Calculated properties

When monoclinic Ge5Si [P21/m] is calculated with hybrid DFT (HSE06), the calculated energy gap is 0.8 eV.